Calculated properties

Formula & System & Method & Remark & Electric quadrupole interaction constant C_Q(⁶⁷Zn) [MHz] \\
\hline
amorphous In-Zn oxide (In:Zn = 1:3) & Zn atom (bonded to 4 O; 3.82 Å from the defect) at an O vacancy (charge 0; the missing O was bonded to 1 In and 3 Zn; nearest metals Zn at 1.8 Å, Zn at 1.9 Å, In at 2.2 Å, Zn at 2.8 Å and Zn at 3.4 Å) & HSE06 on r2SCAN geometries & such values missed their lab check; a learned potential made the glass & 22.2 \\